Computed values

crystal	theory	remark	n-type Schottky barrier [eV]	p-type Schottky barrier [eV]
NiMnSb(110)/B₂O₃(101̄1) interface, coincidence cell 2	r2SCAN+rVV10 with HSE06 band edges	this method failed a lab check: a barrier's change between two metals on one substrate	3.24	5.27
VSe₂/ML WS₂	r2SCAN+rVV10 with HSE06 band edges	this method failed a lab check: a barrier's change between two contacts, against spectra	1.31	0.755